Crystal, Space group, Case, Method, Defect bond length d_H-Hf from a single-k-point calculation in the 96-site supercell [Å], Total spin magnetic moment [μ_B]
ordered Hf0.5Zr0.5O2, Pc, "defect pair of a H interstitial and substitutional La on the Zr site, polar orthorhombic phase, Hf and Zr in alternate (001) planes, charge -2, C1 symmetry", r2SCAN, 2.043, 0